Computed values

InSbSeTe2 [R3m]
functional: SOGGA11
remark: doubtful: it includes the strain energy of another functional's geometry
E − E(R-3m order, 33% unlike pairs): 0.329 meV atom⁻¹